Within rev-vdW-DF2, OH on EtCp-precovered Rh(211) (1.7 EtCp/nm²) (1.78 nm² cell) is found to have a d(O_ads–Rh_surf), shortest of 2.08 Å and an adsorbate O–H bond length of 0.98 Å.